{"compound": "wurtzite ZnO", "space_group": "P63mc", "system": "N on O's site next to a vacancy of O, charge +2, spin 1/2, about Cs symmetry, nucleus: Zn with 1 N at 1.94 Å and 3 O at 1.98 Å, 1.94 Å from the atom with the most spin", "method": "r2SCAN on HSE06 geometries", "eQV_zz/h (⁶⁷Zn) [MHz]": -13.5, "N↑ − N↓ in the atom's Voronoi cell [electrons]": 0.016}
{"compound": "monoclinic IGZO (InGaZnO4)", "space_group": "P2/m", "system": "(Zn_Ga + N_O) complex, Ga and Zn ordered in rows, charge +1, spin 1/2, on the O site with 2 Ga and 2 Zn at a mean 1.99 Å, about Cs symmetry, nucleus: Zn with 4 O at 1.98 to 2.20 Å and 1 N at 2.20 Å, 2.2 Å from the atom with the most spin, mean of 2 alike", "method": "HSE", "remark": "this charge is never the stable one", "eQV_zz/h (⁶⁷Zn) [MHz]": 20.4, "EFG asymmetry parameter η": 0.43, "N↑ − N↓ in the atom's Voronoi cell [electrons]": 0.030, "local s-channel spin population (PAW-sphere projection) [electrons]": 0.003, "net p-electron spin within the atom's projector augmented-wave sphere [electrons]": 0.010, "d-orbital spin population in the atom's PAW sphere [electrons]": 0.013}